Simulation summary

[r²SCAN] FeSi-type osmium monosilicide: formation energy per atom = -0.38 eV per atom [experimental value: formation enthalpy -65.2 kJ/mol (298 K)]